Calculated properties

formula  case  method  remark  O K-edge XANES peak height (absolute cross section, peak 1 of 3) [Mb]  O K-edge XAS peak cross-section (peak 2 of 3) [Mb]  peak absorption cross section σ<sub>peak</sub> at the oxygen K edge (3rd peak out of 3) [Mb]
gallium zinc oxide (amorphous, 1 Ga per 2 Zn)  O atom (neighbours Zn at 1.90 Å (which has 4 O), Zn at 1.90 Å (4 O), Zn at 1.91 Å (4 O)), defect-free, quenched sample 3, 1 eV broadening, energy scale calibrated to ZnO's measured peak  r2SCAN with a full core hole  not checked against measurements; a learned potential made the glass  0.84  0.89  0.50